DFT results

We ran HSE on the strontium lead oxide Sr2PbO4 (#55) and found that its net magnetic moment μ is 0.00 μB/atom. We ran r2SCAN+rVV10 on the (10-1) surface of titanium tin hydride TiSn15H64 (#1) and found that its surface formation energy is 0.08 J m-2. We ran r2SCAN+rVV10 on intermetallic V2Ru (#139) (remark: 47% if the elements aren't told apart) and found that its area fraction of the dominant facet family in the Wulff shape is 33 %. When the (100) surface of MgCd2S3 (Cmc21) is calculated with r2SCAN+rVV10, the ionization potential (IP) is 6.66 eV. We ran the study of doping limits (r2SCAN, against HSE06's band edges) on the osmium germanide OsGe (#198) and found that its EC − EF at the n-type doping limit is 0.79 eV and its p-type pinning energy relative to the VBM is -0.71 eV. When the scandium titanium phosphide ScTiP (#129) is calculated with r²SCAN, the G-modulus is 80 GPa and the Young's modulus is 197 GPa. When chalcopyrite ZnGeSb2 (I-42d) is calculated with r2SCAN+rVV10, the elongation of the equilibrium crystal habit is 1, the particle flatness (Wulff model) is 1.029, the area fraction of the dominant facet family in the Wulff shape is 21 %, the weighted surface energy γ̄ (Wulff shape) is 0.72 J m-2, the formation energy at a particle size of 5 nm is 0.127 eV atom⁻¹ and the Wadell sphericity of the Wulff polyhedron is 0.98. When ordered Mg0.5Cd0.5GeAs2 (#82) is calculated with HSE, the theoretical minimum direct band gap is 1.11 eV and the theoretical band gap including spin-orbit coupling is 1.04 eV. When interstitial Fe in Sc5Zr3N8 (R-3m) is calculated with r²SCAN, the binding energy of a single interstitial Fe atom is -6.69 eV, the relaxation volume of one Fe interstitial is 14.7 Å³ and the change in total cell magnetisation on addition of one iron atom is 0.98 μ_B. We ran the study of a defect (r2SCAN+rVV10, against HSE06's band edges) on the point defect Li_Zn in ordered ZnTe0.75Se0.25 (#215) and found that its defect formation energy for a midgap Fermi level, minimized over the allowed atomic chemical potentials is 0.01 eV. When CaGeN2 (#122) is calculated with HSE, the theoretical minimum direct band gap is 4.06 eV. When the (112) surface of Sr2IrO3 (Immm) is calculated with r²SCAN, the surface formation energy is 0.95 J m-2.